Calculated properties

Formula	System	Theory	Bader charge of Cu (ground state) [e]	Bader charge of Cu (with the core hole, counting its charge) [e]
bare Cu(111)	surface Cu atom (bonded to 9 Cu, and to Hf of the adsorbate; 0.3 Å below the adsorbate-free surface's top heavy atom) beside intact adsorbed HfBr4, coverage 1.14 per nm²	r2SCAN on r2SCAN+rVV10 geometries	-0.41	0.05